polar o-HfO2 (011) (bulk Pmn2_1, free-standing slab, 4 cation layers), hkl for a 3.4 × 5.1 × 3.8 Å cell, adsorbate-free, P+ and P− faces assigned as cut by r2SCAN+rVV10 (remark: not checked against measurements; the film left that phase as it relaxed, and what it became depends on the search) → distance between cation planes 1 and 2, counting from the positively polarised side 3.164 Å, distance between cation planes 2 and 3, counting from the positively polarised side 3.155 Å, distance between cation planes 3 and 4, counting from the positively polarised side 3.164 Å
M-phase (P21/c) ZrO2 (-111) film with 5 layers of metal ions and vacuum on both sides, under +1.5% biaxial strain, clean surfaces by r2SCAN+rVV10 (remark: not checked against measurements) → interlayer spacing between cation layers 1 and 2 (numbered from the surface, averaged over both faces) 3.143 Å, interlayer spacing between cation layers 2 and 3 (numbered from the surface, averaged over both faces) 3.132 Å